SiH4 adsorbed on Mo(110) precovered with 10.7 O per nm² (1.12 nm² cell) was studied in optB88-vdW//rev-vdW-DF2 (remark: the same calculation in rev-vdW-DF2 missed its lab check on clean surfaces; an adsorbed state may be short-lived; it may split as it lands; the layer has a lower arrangement that the search missed), where its adsorption energy (negative if bound) equals -0.68 eV.
Within r2SCAN, Ge-substituted Hf₀.₅Zr₀.₅O₂ with the tetragonal P42/nmc structure and an Ge cation fraction of 6.25% (coherent with the (001) plane of the polar phase at -2% biaxial strain, in its own most stable orientation, one SQS supercell (Hf₁₅Zr₁₅Ge₂O₆₄)) (remark: not checked against measurements) is found to have a mean optical permittivity of 4.86.
Within r2SCAN with HSE06 band edges, substitutional C in diamond-cubic germanium in No. 227 (dopant-favourable growth limit, (Δμ_C, Δμ_Ge) = (0, 0) eV with respect to the elements) (remark: an unsure finite-size correction; not checked against measurements) is found to have a formation energy with Fermi level at valence band top (charge 0) of 2.58 eV and a formation energy with Fermi level in mid gap of 2.58 eV.
An ordered monolayer of the phosphonic acid C10H6F17O3P (R-PO(OH)2 → RPO3H* + H*, R = 1H,1H,2H,2H-perfluorodecyl, H* on a surface anion) on clean monoclinic HfO₂(001) was studied in BEEF-vdW on rev-vdW-DF2 geometries (remark: not checked against measurements; a small difference, which magnifies errors; at one density or more, protons moved, so the layer isn't quite the equation's product; at one density or more, includes a rearrangement of the surface; at one density or more, the reference surface relaxed to a lower form), where its reaction energy per added molecule (on going from 1.90 to 2.53 per nm², negative if favourable) equals -2.6 eV.
tetragonal (P42/nmc) Hf0.5Zr0.5O2 with Yb on 12.5% of the cation sites and compensating vacancies on 3.12% of the O sites (stress-free, one quasi-random Hf14Zr14Yb4O62 cell) was studied in HSE06 (remark: not checked against measurements; the tetragonal cell is distorted, and is tetragonal only on average), where its mean optical permittivity equals 4.48.
Within rev-vdW-DF2, the reaction C2H2* → CHC* + H* on Ni(111) (remark: not checked against measurements) is found to have a reaction energy (each species adsorbed separately) of 0.31 eV.
the reaction HCl* + O* → OH* + Cl* on Si-terminated Mo5Si3(110) was studied in RPBE//rev-vdW-DF2 (remark: not checked against measurements), where its reaction energy (each species adsorbed separately) equals -1.01 eV.
Within HSE06, H interstitial near the interface of SiO₂ and Si₀.₇₅Ge₀.₂₅(001) strained to Si (0.4 Å into the amorphous SiO2 from interface 1, bonded to 1 Si at charge +1, bonded to 1 Si at charge -1, Fermi level at the VBM of Si0.75Ge0.25, against H2 molecules) (remark: one site in one model; includes a wider rearrangement of the stack; not checked against measurements) is found to have a formation energy (charge -1) of 1.28 eV.
Within harmonic transition-state theory on r2SCAN+rVV10//rev-vdW-DF2, BBB* → B2* + B* on Ru(101̄5) (remark: the same calculation in rev-vdW-DF2 missed its lab check on barriers) is found to have a log10 of the forward rate constant in s⁻¹ (200 °C) of 6.4, a log10 of the forward rate constant in s⁻¹ (300 °C) of 7.5, a log10 of the forward rate constant in s⁻¹ (400 °C) of 8.3 and a log10 of the backward rate constant in s⁻¹ (300 °C, per site at unit coverages) of 7.5.
Interstitial Fe (Feᵢ) diffusion in beta-silicon nitride (path: the lowest for long-range travel along one line, charge +1) was studied in HSE06 (remark: not checked against measurements), where its migration barrier equals 0.56 eV and its migration volume (positive if pressure raises the barrier) equals 0.6 Å³.
Within transition-state theory on ωB97M-V//r2SCAN+rVV10, the reaction Hf(NEtMe)4 → Hf(NEtMe)3* + NEtMe* (Hf(NEtMe)4 = tetrakis(ethylmethylamido)hafnium) on bare amorphous Al2O3 (1.11 nm² cell, gas at 10 Pa) (remark: r2SCAN+rVV10 missed its lab check on sticking probabilities; an unconfirmed saddle; crowded by its periodic images; one patch of a glass that a learned potential made; with estimated vibrations) is found to have a log10 of the reverse rate constant in s⁻¹ (250 °C) of 12.3.
Within optB88-vdW//rev-vdW-DF2, gamma-Nb4N3 in I4/mmm (remark: not checked against measurements) is found to have a harmonic free energy of formation at 200 °C (from solid Nb and N2 gas at 1 bar) of -0.940 eV/atom, a harmonic free energy of formation at 300 °C (from solid Nb and N2 gas at 1 bar) of -0.898 eV/atom and a harmonic free energy of formation at 400 °C (from solid Nb and N2 gas at 1 bar) of -0.858 eV/atom.
A Cl atom (bonded to Si of the surface) of reacted HfCl4 (split into Cl3Hf (on O) and Cl (on Si)) on amorphous SiO₂ after drying, with 1.4 free OH/nm² and exposed, strained Si centers (coverage 0.69 × 10¹⁴ cm⁻²) was studied in HSE06 ΔSCF on r2SCAN+rVV10 geometries (remark: its lab check passed, but had no case like this; one small patch, and a learned potential made the glass; the surface is metastable, as it has a lower form; other products may be lower), where its core-level Cl 2p3/2 binding energy (from the vacuum level of the adsorbate-free surface, calibrated to one measured line) equals 206.02 eV.
Within HISS, O_i in a-In-Ga-O (In:Ga = 3:1) (at the position where it settles into a peroxide moiety at charge 0, one O threefold coordinated by In at 2.13, 2.32 and 2.38 Å, the other twofold at 2.14 and 2.15 Å) (remark: a learned potential made the glass; not checked against measurements, and a related check on crystals missed; one site in one model; includes a lasting rearrangement of the glass) is found to have a transition level below conduction band (0/-2) of 1.37 eV and a transition level above valence band (0/-2) of 1.87 eV.
Within r2SCAN + T-matrix and Boltzmann transport, a Ni interstitial in zinc-blende GeSi (ordered model, charge q = 0, n_def = 1×10²⁰ cm⁻³) (remark: this method missed its lab check; the real, disordered material conducts heat much less well; rough, as an atom is too loosely held to be harmonic) is found to have a mean phonon-defect scattering rate from the force-constant change alone (0.5 THz) of 0.0027 ns⁻¹, a mean phonon-defect scattering rate from the force-constant change alone (1 THz) of 0.048 ns⁻¹, a mean phonon-defect scattering rate from the force-constant change alone (1.5 THz) of 0.31 ns⁻¹, a mean phonon-defect scattering rate from the force-constant change alone (2 THz) of 1.8 ns⁻¹, a mean phonon-defect scattering rate from the force-constant change alone (3 THz) of 37 ns⁻¹ and a mean phonon-defect scattering rate from the force-constant change alone (4 THz) of 51 ns⁻¹.
Within r2SCAN, Hf₃Cu₄Si₄ in No. 71 (r2SCAN-optimized geometry with lattice parameters a < b < c) is found to have a mean Fermi velocity of 4.83 ×10⁵ m/s.
H loss from adsorbed Mo(NH₂)I to give Mo(NH)I* and H* on β-Mo₂N(001) with Mo/N termination was studied in rev-vdW-DF2 (remark: this method puts whole depositions too far uphill; the program warned about an electronic state), where its reaction energy (each species adsorbed separately) equals -0.05 eV.
gaseous Ru(OH)⁺ (quintet, cation of: hydroxoruthenium) was studied in ωB97X-D3(BJ), where its harmonic wavenumber (mode 1 of 3 in ascending order) equals 404 cm-1, its harmonic wavenumber (mode 2 of 3 in ascending order) equals 751 cm-1 and its harmonic wavenumber (mode 3 of 3 in ascending order) equals 3813 cm-1.
Within HSE06, a missing N atom paired with a Sn-on-Ga substitution in wurtzite gallium nitride (spin-polarized, total moment 1 μB at charge state +1 and 0 μB at charge state 0) (remark: such values missed their lab check) is found to have a relaxation energy (charge +1, from the geometry of charge 0) of 0.75 eV, a Huang Rhys factor (charge +1, from the geometry of charge 0) of 35, an effective phonon energy (charge +1, along the +1/0 configuration coordinate) of 18 meV, a relaxation energy (charge 0, from the geometry of charge +1) of 0.71 eV, a Huang Rhys factor (charge 0, from the geometry of charge +1) of 27 and an effective phonon energy (charge 0, along the +1/0 configuration coordinate) of 22 meV.
Within ωB97M-V//ωB97X-D3(BJ), loss of CF₃ from gas-phase C₂F₅Cl⁺ to form CF₂Cl⁺ (parent molecule: chloropentafluoroethane) (remark: not checked against measurements) is found to have a dissociation energy at 0 K of 0.54 eV.
An ordered monolayer of the thiol C4H10S (R-SH → RS* + H*, R = butyl, H* on a surface anion) on clean monoclinic ZrO₂(1̄11) (coverage 4.51 molecules nm⁻², 2 per surface cell) was studied in r2SCAN+rVV10 on rev-vdW-DF2 geometries (remark: not checked against measurements; protons moved, so the layer isn't quite the equation's product), where its reaction energy per molecule (from the uncoated surface and the gas, negative if favourable) equals -1.46 eV.
gaseous WCl(NH2) (name: amidochlorotungsten) was studied in r2SCAN-D4//ωB97X-D3(BJ) (remark: the singlet is spin-contaminated, so the true gap may differ much; a ground state's spin is unsure), where its electronic energy of the singlet relative to the quintet equals 0.54 eV.
A P-on-Zn substitution in wurtzite zinc oxide (charge +3, C3v symmetry, local vibrational mode: the 3rd highest of 3 found about its light atoms, mostly of atoms other than the defect's P) was studied in RPBE at r2SCAN's lattice (remark: its lab check passed, but had no case like this; further local modes may be missing), where its harmonic wavenumber equals 843 cm-1.
Within transition-state theory on HSE06-D3(BJ)//r2SCAN+rVV10, tricarbonyl(trimethylenemethane)ruthenium adsorbed on a full inhibitor layer of bis(dimethylamino)dimethylsilane (bound by SiMe2(NMe2)2 + H* → SiC4H12N* + C2H7N; 1.4 per nm²), less one molecule per cell, on Cu₂O(100) surface bearing 5.6 bridging OH groups per nm², representing the native oxide of copper (1.43 nm² slab cell, gas phase at 10 Pa) (remark: not checked against measurements; with estimated vibrations) is found to have a log10 of the equilibrium fractional coverage by the intact molecule, ignoring reactions (250 °C) of -7.0.
Within PBE0-D3(BJ)//ωB97X-D3(BJ), gaseous Ru(iPrCp) (name: (isopropylcyclopentadienyl)ruthenium) is found to have a vertical ionization energy of 5.54 eV.
gaseous SiH2FBr⁻ (doublet, anion of: bromofluorosilane) was studied in ωB97X-D3(BJ), where its Hirshfeld charge on the Si atom equals 0.06 e, its Hirshfeld charge on each H atom equals -0.12 e, its Hirshfeld charge on the F atom equals -0.31 e, its Hirshfeld charge on the Br atom equals -0.51 e, its Hirshfeld spin population on the Si atom equals 0.67 and its Hirshfeld spin population on each H atom equals 0.03.
Within r2SCAN+rVV10 on rescaled r2SCAN geometries, the V_Al–F complex in AuAl₂ (purple plague) in No. 225 (1 Al in the F coordination shell, counting Al vacancy formation relative to pure Al, F supplied by HF with loss of H₂) (remark: not checked against measurements) is found to have a solution energy (without zero-point energy) of 1.95 eV.
Within PBE0-D3(BJ), gaseous SnCl3(NC4H8) (NC4H8: pyrrolidino) is found to have a dipole moment of 3.35 D, a HOMO energy of -7.17 eV, a theoretical HOMO-LUMO gap of 4.89 eV, a zero-point energy of 322.4 kJ/mol, a standard entropy at 298 K of 465 J/(mol K) and a harmonic wavenumber of the strongest infrared band of 2977 cm-1.
a single adatom of Mo on Co(0001) with one quarter of its top-layer sites taken by Ge was studied in RPBE (remark: functionals disagree on its spin; the added element's arrangement is assumed), where its energy change on exchange with a surface atom equals -1.568 eV.
Within ωB97X-D3(BJ), gaseous SiCl3(OiPr)⁺ (doublet, cation of: trichloro(isopropoxy)silane) is found to have a shortest Si-Cl distance (center to ligand) of 1.989 Å, a longest Si-Cl distance (center to ligand) of 2.000 Å, a Si-O distance of 1.732 Å, a smallest Cl-Si-Cl angle of 113 degrees, a largest Cl-Si-Cl angle of 115 degrees and a smallest Cl-Si-O angle of 103 degrees.
Within harmonic transition-state theory on RPBE//rev-vdW-DF2, the reaction Co(iPr-amd)* + H* → Co* + HiPr-amd* on Al/Co-terminated CoAl(110) (HiPr-amd: N,N'-diisopropylacetamidine, iPr-amd: N,N'-diisopropylacetamidinate) (remark: the program warned about an electronic state; may include the slab's own magnetism; the saddle is only one stage's, and another may be higher; DFT didn't follow the whole path) is found to have a log10 of the forward rate constant in s⁻¹ (200 °C, per site at unit coverages) of 0.6, a log10 of the forward rate constant in s⁻¹ (300 °C, per site at unit coverages) of 2.9 and a log10 of the forward rate constant in s⁻¹ (400 °C, per site at unit coverages) of 4.5.
interstitial O at the coincidence interface of C54 TiSi2(001) with Ta-terminated WC-type TaN(0001) (one solute atom per 1.38 nm², matched at 7:19 surface cells, rotated by 4.2°, TaN strained by -1.2% and -1.8%, with a the shortest axis and c the longest) was studied in r2SCAN (remark: not checked against measurements; an idealized interface, with no sites tried inside the TaN; the host has moments that may be an artifact; the conductor would break within itself first), where its free-surface segregation energy from an interstitial site in bulk TiSi2 (negative if bound) (solute on the TiSi2 fracture surface) equals -2.84 eV.